When gaseous AsH2(iPr) (name: isopropylarsine) is calculated with binary-encounter-Bethe (BEB) theory on G0W0 levels//ωB97X-D3(BJ) (remark: not checked against measurements), the electron-impact TICS at 10 eV is 0.130 Å², the electron-impact TICS at 12 eV is 0.656 Å², the electron-impact TICS at 15 eV is 2.31 Å², the electron-impact TICS at 20 eV is 5.65 Å², the electron-impact TICS at 30 eV is 10.3 Å² and the electron-impact TICS at 50 eV is 13.5 Å².
When gaseous Pt(CO)2(NCMe) (name: (acetonitrile)dicarbonylplatinum) is calculated with binary-encounter-Bethe (BEB) theory on Hartree-Fock orbitals with an ωB97M-V threshold (remark: not checked against measurements), the electron-impact TICS at 10 eV is 0.151 Å², the electron-impact TICS at 12 eV is 0.690 Å², the electron-impact TICS at 15 eV is 2.01 Å², the electron-impact TICS at 20 eV is 4.80 Å², the electron-impact TICS at 30 eV is 9.99 Å² and the electron-impact TICS at 50 eV is 14.8 Å².
We ran binary-encounter-Bethe (BEB) theory on G0W0 levels//ωB97X-D3(BJ) on gaseous Se(iPr)Cl (name: chloro(isopropyl)selenium) (remark: not checked against measurements) and found that its electron-impact TICS at 10 eV is 0.313 Å², its electron-impact TICS at 12 eV is 0.937 Å², its electron-impact TICS at 15 eV is 2.90 Å², its electron-impact TICS at 20 eV is 6.83 Å², its electron-impact TICS at 30 eV is 12.2 Å² and its electron-impact TICS at 50 eV is 16.2 Å².
We ran binary-encounter-Bethe (BEB) theory on G0W0 levels//ωB97X-D3(BJ) on gaseous Ga(NCO)2 (name: bis(isocyanato)gallium) (remark: not checked against measurements) and found that its electron-impact TICS at 10 eV is 0.0487 Å², its electron-impact TICS at 12 eV is 0.286 Å², its electron-impact TICS at 15 eV is 1.28 Å², its electron-impact TICS at 20 eV is 3.47 Å², its electron-impact TICS at 30 eV is 7.09 Å² and its electron-impact TICS at 50 eV is 10.7 Å².
When gaseous GeCl3(NEt2) (name: trichloro(diethylamino)germane) is calculated with binary-encounter-Bethe (BEB) theory on G0W0 levels//ωB97X-D3(BJ) (remark: not checked against measurements), the electron-impact TICS at 10 eV is 0.0954 Å², the electron-impact TICS at 12 eV is 0.435 Å², the electron-impact TICS at 15 eV is 3.20 Å², the electron-impact TICS at 20 eV is 9.50 Å², the electron-impact TICS at 30 eV is 18.4 Å² and the electron-impact TICS at 50 eV is 25.5 Å².
We ran binary-encounter-Bethe (BEB) theory on Hartree-Fock orbitals with an ωB97M-V threshold on gaseous Au(OH) (name: hydroxogold) (remark: not checked against measurements) and found that its electron-impact TICS at 10 eV is 0.0158 Å² and its electron-impact TICS at 12 eV is 0.353 Å².
When gaseous SeH(NHMe) (name: hydrido(methylamido)selenium) is calculated with binary-encounter-Bethe (BEB) theory on G0W0 levels//ωB97X-D3(BJ) (remark: not checked against measurements), the electron-impact TICS at 10 eV is 0.216 Å², the electron-impact TICS at 12 eV is 0.906 Å², the electron-impact TICS at 15 eV is 2.16 Å², the electron-impact TICS at 20 eV is 4.53 Å², the electron-impact TICS at 30 eV is 7.73 Å² and the electron-impact TICS at 50 eV is 10.1 Å².
We ran binary-encounter-Bethe (BEB) theory on G0W0 levels//ωB97X-D3(BJ) on gaseous TaCl4(dmp) (name: tetrachloro(3-dimethylaminopropyl)tantalum) (remark: not checked against measurements) and found that its electron-impact TICS at 10 eV is 0.0525 Å², its electron-impact TICS at 12 eV is 0.958 Å², its electron-impact TICS at 15 eV is 5.20 Å², its electron-impact TICS at 20 eV is 13.5 Å², its electron-impact TICS at 30 eV is 25.0 Å² and its electron-impact TICS at 50 eV is 33.8 Å².